{"compound": "Au1 Ga1 La1 Mg2 (001) surface", "space_group": "I4mm", "system": "La-terminated, with Ga beneath and, on the other side, Au-terminated, with 2 Mg beneath", "method": "r²SCAN", "average surface formation energy [J m⁻²]": 1.10, "half the trace of the mean surface stress tensor (tensile positive) [N/m]": 0.1}
{"compound": "SiC", "system": "Mg migration by the interstitial mechanism, 4H, charge +2", "method": "RPA+ on HSE06's orbitals", "remark": "this method missed its lab check", "(0 0 1) in-plane migration barrier [eV]": 2.71}